Q: What does harmonic transition-state theory on r²SCAN+rVV10//rev-vdW-DF2 give for the reaction Ru(PhEt)(chd)* → Ru(cyclo[C(CHCH3)CHCHCHCHCH])(chd)* + H* on Ru(0001) (PhEt: ethylbenzene, chd: 1,3-cyclohexadiene) (remark: the same calculation in rev-vdW-DF2 missed its lab check on barriers)?
A: The base-10 logarithm of the forward reaction rate constant in s⁻¹ at 200 °C is 11.3, the base-10 logarithm of the forward reaction rate constant in s⁻¹ at 300 °C is 11.7, the base-10 logarithm of the forward reaction rate constant in s⁻¹ at 400 °C is 11.9, the log10(k_rev/s⁻¹) at 300 °C, per site at unit coverages is -14.8 and the common logarithm of the reaction probability per molecule striking the surface from the gas at 300 °C is 0.0.

Q: What does harmonic transition-state theory on RPBE//rev-vdW-DF2 give for the dissociation step *HCOOH → *HCO + *OH on Cl/Mo(110) with 5.3 Cl atoms per nm² already on the surface (1.12 nm² cell) (remark: the layer rearranges into a higher form than its reference, and a lower one may exist)?
A: The base-10 logarithm of the forward reaction rate constant in s⁻¹ at 200 °C is 10.5, the base-10 logarithm of the forward reaction rate constant in s⁻¹ at 300 °C is 11.0, the base-10 logarithm of the forward reaction rate constant in s⁻¹ at 400 °C is 11.3 and the log10(k_rev/s⁻¹) at 300 °C, per site at unit coverages is -0.1.